{"formula": "HfSn2PtSe8", "sg": "Cm, no. 8", "xc": "rVV10", "E_f [eV/atom]": -0.53}
{"formula": "BaCa2Zn11", "sg": "Immm", "xc": "r2SCAN meta-GGA", "E_f [eV/atom]": -0.24}
{"formula": "Nb2Si", "sg": "I4/mcm, no. 140", "xc": "PET-MAD-S 1.6 (machine-learned potential)", "E_f [eV/atom]": -0.63}
{"formula": "Ir4Rh4Zn4AlIn3", "sg": "P-43m", "xc": "DFT (PBEsol)", "E_f [eV/atom]": -0.34}
{"formula": "Mg4BiSbP2O12", "sg": "Amm2, no. 38", "xc": "HSE06 hybrid DFT", "E_f [eV/atom]": -2.43}
{"formula": "Ag9Cu", "sg": "P4/m, no. 83", "xc": "DFT (PBEsol)", "E_f [eV/atom]": 0.03}
{"formula": "Ba4SrAu2O8", "sg": "I4/mmm, no. 139", "xc": "SevenNet-l3i5+D3(BJ) (machine-learned potential)", "E_f [eV/atom]": -1.96}
{"formula": "Ni3CuAl6", "sg": "P3m1, no. 156", "xc": "HSE06 hybrid DFT", "E_f [eV/atom]": -0.58}
{"formula": "TaMoRh8", "sg": "Cmmm", "xc": "rMS-RPBEl", "remark": "doubtful: it includes the strain energy of another functional's geometry", "E_f [eV/atom]": -0.15}
{"formula": "Ni3Cu3Al2", "sg": "P3m1, no. 156", "xc": "PET-OMat-S (machine-learned potential)", "E_f [eV/atom]": -0.05}
{"formula": "Hf5In", "sg": "P4/mmm, no. 123", "xc": "HSE06 hybrid DFT", "remark": "doubtful: it includes the strain energy of another functional's geometry", "E_f [eV/atom]": -0.06}
{"formula": "Fr3RbCuAg3", "sg": "Fmmm, no. 69", "xc": "BEEF-vdW", "remark": "doubtful: it includes the strain energy of another functional's geometry", "E_f [eV/atom]": 0.08}